First-principles data

- BeCN₂ (I4̄m2, No. 119): DFT-r2SCAN mean force-constant self-term for Be 203 N/m, mean force-constant self-term for C 948 N/m, mean force-constant self-term for N 581 N/m
- BaCu₂Te₂ (I4/mmm, No. 139): r2SCAN+rVV10 (remark: has imaginary modes) min. phonon freq. (imag. as negative) -30 1/cm, upper limit of the phonon spectrum 154 1/cm, maximum longitudinal phonon frequency at the Gamma point 150 1/cm
- spinel Tm₂MgSe₄: DFT-r2SCAN average static dielectric constant 12.2, average polar phonon energy 28 meV, ⟨ħω_ph⟩ 18 meV
- LaY₇O₁₂ (I2₁2₁2₁, No. 24): DFT-r2SCAN mean force-constant self-term for La 243 N/m, mean force-constant self-term for Y 240 N/m, mean force-constant self-term for O 156 N/m
- ordered ZrSe₁.₅S₀.₅ (Pmn2₁, No. 31), temperature: 300 K: r2SCAN+rVV10 50% quantile of the κL-weighted phonon frequency distribution for a 100 nm grain size 58 1/cm, 90% quantile of the κL-weighted phonon frequency distribution for a 100 nm grain size 125 1/cm
- claudetite (As₂O₃) (P2₁/c, No. 14): r2SCAN+rVV10 specific isochoric heat capacity cv at T = 298 K 0.478 J g⁻¹ K⁻¹
- La₂SiO₅ (P2₁/c, No. 14): DFT-r2SCAN a-axis CTE at 300 K 8.7 ×10⁻⁶ K⁻¹, coefficient of linear thermal expansion (CLTE) parallel to b at 300 K -1.7 ×10⁻⁶ K⁻¹, c-axis CTE at 300 K 9.5 ×10⁻⁶ K⁻¹
- BaPdSi₃ (I4mm, No. 107): DFT-r2SCAN temperature coefficient of resistance (TCR) at 300 K 0.38 % per K, ρ(77 K) 3.4 μΩ-cm, 8 nm wire resistivity at 300 K along the best of three axes 34 μΩ-cm, current-weighted MFP at 300 K 6.4 nm, Drude relaxation time at 300 K 7.6 fs, κel at 300 K from the Wiedemann–Franz relation 28 W/(m·K)
- AgAlTeSe (I2₁2₁2₁, No. 24): r2SCAN and r2SCAN+rVV10 (remark: signs depend on the cell's orientation) ionic part of the EO coefficient r41 -1.08 pm/V, ionic part of the EO coefficient r52 -0.60 pm/V, ionic part of the EO coefficient r63 -0.59 pm/V
- Gd₃MnGaS₇ (P6₃, No. 173), temperature: 600 K: DFT-r2SCAN cubic anharmonic force as a percentage of the harmonic force at classical thermal displacements 25, Γ_4ph as a percentage of Γ_total for heat-carrying phonons 9, coherence contribution to lattice thermal conductivity in percent 26
- GaV₂O₅ (C2/c, No. 15), temperature: 300 K: r2SCAN+U cutoff frequency for 50% of the phonon heat transport 93 1/cm, cutoff frequency for 90% of the phonon heat transport 266 1/cm
- Ba₃BiO₃Cl₃ (Pnma, No. 62), temperature: 300 K: r2SCAN+rVV10 phonon thermal conductivity (κph) 0.96 W/(m·K), isotopically pure lattice thermal conductivity 0.97 W/(m·K), κL at 100 nm grain size 0.78 W/(m·K), lattice component of thermal diffusivity 0.64 mm²/s, isochoric heat capacity Cv 1.50 MJ/(m³ K), heat-capacity-weighted anharmonic phonon linewidth as a percentage of frequency 3.5
- calcite-type ScBO₃: DFT-r2SCAN hole Fröhlich polaron binding energy 377 meV, Fröhlich binding energy for electrons 269 meV
- Bi2In4S9 (P21/m), electrons: r2SCAN + spin-orbit coupling S at carrier concentration 1e+18 cm⁻³ and T = 900 K -654 μV K⁻¹, S at carrier concentration 1e+19 cm⁻³ and T = 900 K -456 μV K⁻¹, S at carrier concentration 1e+20 cm⁻³ and T = 900 K -258 μV K⁻¹, S at carrier concentration 1e+21 cm⁻³ and T = 900 K -70 μV K⁻¹
- MnAlCr₄S₈ (F4̄3m, No. 216): DFT-r2SCAN atomic volume 18 A^3/atom
- LiDyP₄O₁₂ (C2/c, No. 15): DFT-r2SCAN maximum polar LO phonon wavenumber 1338 1/cm
- GaS (P6̄m2, No. 187), temperature: 300 K: r2SCAN+rVV10 cutoff frequency for 50% of the phonon heat transport 70 1/cm, cutoff frequency for 90% of the phonon heat transport 130 1/cm
- Ca4MnFe3O10 (P21/c): r2SCAN+U and HSE06 high-frequency dielectric constant ε∞ 4.34, ionic contribution to the dielectric constant 11.3, refraction index 2.08, birefringence magnitude 0.063, normal-incidence reflectance below the band gap 0.123, electronic part of the polarisability (αel) 28.0 Å³ per formula unit
- SrCaMn(PO₄)₂ (P1̄, No. 2): DFT-HSE06 high-frequency dielectric constant ε∞ 2.76, refraction index 1.66, birefringence magnitude 0.024, normal-incidence reflectance below the band gap 0.062, electronic part of the polarisability (αel) 14.8 Å³ per formula unit
- AgMnO₂ (C2/m, No. 12): r2SCAN+U mean force-constant self-term for Ag 136 N/m, mean force-constant self-term for Mn 307 N/m, mean force-constant self-term for O 202 N/m
- NaCaSiO₃(OH) (P2₁, No. 4), valence-band holes: HSE06 + spin-orbit coupling (remark: The holes are so heavy that they may hop rather than move in bands, which the calculation assumes) S at carrier concentration 1e+18 cm⁻³ and T = 600 K 815 μV K⁻¹, S at carrier concentration 1e+19 cm⁻³ and T = 600 K 617 μV K⁻¹, S at carrier concentration 1e+20 cm⁻³ and T = 600 K 419 μV K⁻¹, S at carrier concentration 1e+21 cm⁻³ and T = 600 K 221 μV K⁻¹
- DyRu₂Ge₂ (I4/mmm, No. 139): DFT-r2SCAN √⟨u²⟩ per Cartesian component for Dy at 298 K 0.091 angstrom, √⟨u²⟩ per Cartesian component for Ru at 298 K 0.067 angstrom, √⟨u²⟩ per Cartesian component for Ge at 298 K 0.070 angstrom
- RbBiO₂ (C2/c, No. 15): DFT-r2SCAN high-frequency dielectric constant ε∞ 3.71, ionic contribution to the dielectric constant 7.86, refraction index 1.93, birefringence magnitude 0.316, normal-incidence reflectance below the band gap 0.100, electronic part of the polarisability (αel) 9.69 Å³ per formula unit
- ordered CdTe₀.₅Se₀.₅ (I4̄2d, No. 122), conduction-band electrons: HSE06 + spin-orbit coupling max. power factor/τ (T = 300 K) 1.3 ×10¹⁰ W/(m K² s), max. power factor/τ (T = 600 K) 3.5 ×10¹⁰ W/(m K² s), max. power factor/τ (T = 900 K) 6.2 ×10¹⁰ W/(m K² s)